Calculated properties

Au8S (F-43m, no. 216), at 4 GPa | SevenNet-l3i5 (machine-learned potential) | volume: 19.7 A^3/atom
AgMn3N (P-4m2, no. 115), +2% biaxial strain in the (001) plane | PET-OMat-S (machine-learned potential) (remark: doubtful) | ΔE vs. the undeformed cell: 5.563 meV/atom | half-trace of the in-plane stress tensor (compression negative): 3.701 GPa
orthorhombic zinc silicon nitride (Pna21, no. 33), +1.5% uniaxial strain along [100] | HSE06@PBE | computed bandgap energy: 4.86 eV
TaTi (Cmmm, no. 65), +2.4% uniaxial strain along [100] | CHGNet 0.3.0 (machine-learned potential) (remark: without LO-TO splitting) | ω_max(Γ): 150 cm^-1
KTlCl2 (P-3m1) | SevenNet-l3i5 (machine-learned potential) | second-order elastic constant C44: 8.29 GPa
ordered Na0.5Li0.5Se (P-3m1, no. 164) | HSEsol | computed bandgap energy: 1.18 eV
SnSeO4 (Pnma, no. 62), on the lattice of SnSO4 | PBEsol | average nearest-neighbor distance: 1.759 Å | avg. NN distance at the Se site (4 neighbors): 1.657 Å
rock-salt lead selenide, started as rocksalt | r2SCAN+rVV10 (remark: doubtful: it includes the strain energy of another functional's geometry) | ΔHf: -0.70 eV per atom; vs experiment: formation enthalpy -102.9 kJ/mol, or -0.5332 eV/atom (298 K)
TiBi2ScO6 (R3, no. 146), -4.5% biaxial strain in the (0001) plane, other dimensions held | PBE | near-Fermi-level density of states (DOS, window half-width ≈ 0.2 eV): 0.463 states/eV per atom | ΔE vs. the undeformed cell: 62.44 meV/atom | half-trace of the in-plane stress tensor (compression negative): -17.84 GPa
WMoSeTe3 (P3m1), -3% biaxial strain in the (0001) plane | HSE06@PBE | computed minimum direct band gap: 1.419 eV
MnP-type chromium arsenide | RPBE | net magnetization: 1.24 μB per atom; vs experiment: CrAs (zincblende, F-43m): saturation moment per atom 1.5 μB (film, 300 K, epitaxial on GaAs(001), field in plane, SQUID magnetometry)
CdAu4K2S4 (Ibam, no. 72), +1.5% biaxial strain in the (010) plane | HSE06@PBE | computed bandgap energy: 2.76 eV; vs experiment: unstrained CdAu4K2S4 (orthorhombic): band gap 2.79 eV